Within r²SCAN+rVV10, a single Cl adatom on Cu(100) is found to have a distance to the nearest Cu atom (at the easiest hop's saddle) of 2.27 Å, a height above the clean surface's outermost atom (at the easiest hop's saddle) of 1.96 Å, a Bader charge (at the easiest hop's saddle) of -0.57 e and a magnitude of its Hirshfeld spin moment (at the easiest hop's saddle) of 0.00 μB.